Computed values

Q: What does PBEsol give for diffusion of the pair of substitutional Cu and a vacancy on Si sites along the (114)[1-10] symmetric tilt grain boundary in C11b MoSi2 (remark: not checked against measurements)?
A: The segregation energy from the same defect in bulk MoSi2 (negative if bound) is -3.78 eV.